Formula  Symmetry  Theory  Result  experimental value
LaYAl$_2$O$_6$ (lanthanum yttrium aluminum oxide)  Imm2  HSE  calculated least direct gap 5.76 eV; density 5.98 g/cm³; energy above competing phases 33 meV/atom  -
CsBaBr$_3$ (cesium barium bromide)  P2$_1$/m  HSEsol  calculated least direct gap 5.35 eV; density 3.87 g/cm³; energy above competing phases 64 meV/atom  CsBaBr3 (phase not stated): density = 3.8 g/cm³ (single crystal, Eu-doped)
Li$_3$S$_4$Sb  P$\bar{4}$3m  HSE  calculated least direct gap 4.00 eV; density 1.94 g/cm³; energy above competing phases 79 meV/atom  -
NaReO4  Cmcm  HSE  calculated least direct gap 6.12 eV; density 4.36 g/cm³  NaReO4 (I41/a): density = 5.39 g/cm³ (298 K)
PbHgCl$_4$ (lead mercury chloride)  I4$_1$/a  HSE06+D3  calculated least direct gap 4.19 eV; density 5.67 g/cm³; energy above competing phases 23 meV/atom  -
AgSbBr4  P2/m  HSE  calculated least direct gap 2.24 eV  -
Ra$_2$MgMoO$_6$ (radium magnesium molybdenum oxide)  Fm$\bar{3}$m  r2SCAN+rVV10  calculated least direct gap 2.55 eV  -
HgCN2  P21/c  HSE  calculated least direct gap 3.46 eV  -
Na2Si(BO3)2  R-3m  HSE  calculated least direct gap 4.97 eV  -
Rb$_2$HgF$_4$ (rubidium mercury fluoride)  P4/mmm  HSE  calculated least direct gap 4.28 eV  -
Rb$_2$Mn$_5$O$_9$ (rubidium manganese oxide)  P$\bar{3}$m1  r2SCAN+U  calculated least direct gap 0.74 eV  -
Ag2HgBr4  I-4  HSEsol  calculated least direct gap 2.32 eV; density 5.62 g/cm³; energy above competing phases 5 meV/atom  -
ZrI$_2$ (zirconium iodide)  Cm  r2SCAN+D3  calculated least direct gap 0.36 eV  ZrI2 (α (β-MoTe2 type), P21/m): band gap = 0.1 eV (approximate, electrical)
LuHfTaO$_6$ (lutetium hafnium tantalum oxide)  Pc  HSE  calculated least direct gap 5.60 eV  -
CsAgP$_2$ (cesium silver phosphide)  C2/m  HSE  calculated least direct gap 1.59 eV  -
LaNO$_2$Th  P3m1  HSE  calculated least direct gap 3.80 eV; density 8.59 g/cm³; energy above competing phases 42 meV/atom  -